| compound | symmetry | case | theory | remark | result |
|---|---|---|---|---|---|
| TaMoS$_2$Se$_2$ | P3m1, no. 156 | point defect V$_\text{S}^{0}$ (next to 3 Ta), pure-element reservoirs, 24-atom supercell | MACE-MPA-0 (machine-learned potential) | doubtful: it includes the strain energy of another functional's geometry | formation energy 2.7 eV |
| WSSe | P-6m2 | neutral S vacancy (site 1 of 2), 48-atom cell, from the pure elements | PBE+D3(BJ) | - | formation energy 3.7 eV |
| Ag$_6$InSn | Pmm2, no. 25 | - | LDA | - | DOS within ~0.4 eV of E$_F$ 0.306 states/eV per atom |
| EuO | Fm-3m | neutral O vacancy, 32-atom cell | r²SCAN | - | M$_{tot}$ per cell 113 μ_B; maximum spin magnetic moment on a single atom 6.632 μ_B |
| InGaAlAs3 | P3m1 | (11-20) surface, 4.2 Å film | LDA | - | IP 5.4 eV |
| L11 CuNi | R$\bar{3}$m, no. 166 | - | GGA-PBEsol | - | average volume per atom 11 A^3/atom |
| HfZr3O8 | I-42m | Nb substituting for Zr (site 1 of 2), 1 in 12 | r²SCAN | - | lattice parameter a 5.082 angstrom; c-axis lattice parameter 10.43 angstrom; mean distance between the dopant and its 4 nearest neighbours 2.004 angstrom; relative change in volume per atom -0.274 % |
| face-centered cubic Zr | - | point defect Zr$_\text{i}^{0}$, pure-element reservoirs, 27-atom supercell | GGA-PBE | doubtful: it includes the strain energy of another functional's geometry | formation energy 5.1 eV |